1. Sn3PbSSeTe2 in I4mm: PET-OMat-S (machine-learned potential) (remark: doubtful: the cell and its end members may not have kept one structure) energy of mixing from Pb4SSeTe2 and Sn4SSeTe2 in the P4mm structure 2.595 meV/atom